DFT results

| formula | system | theory | remark | isotropic ¹⁷O hyperfine coupling [MHz] | principal ¹⁷O hyperfine value (smallest in size) [MHz] | principal ¹⁷O hyperfine value (middle in size) [MHz] | principal ¹⁷O hyperfine value (largest in size) [MHz] |
|---|---|---|---|---|---|---|---|
| low-density a-InGaZnO4 (ρ = 5.53 g/cm³) | O atom (neighbours In at 2.04 Å (which has 5 O), In at 2.10 Å (5 O), In at 2.15 Å (6 O); 3.01 Å from the defect) at an O vacancy holding one H (charge 0; as H on metal; the missing O was bonded to 1 In and 2 Zn; nearest metals Zn at 1.3 Å, Zn at 2.1 Å, In at 2.1 Å, Ga at 3.1 Å and Zn at 3.7 Å) | LAK on r²SCAN geometries | not checked against measurements; a learned potential made the glass; it may ionize in a larger cell; this form is never the stable one in HSE06 | -56.9 | -43.9 | -44.0 | -82.7 |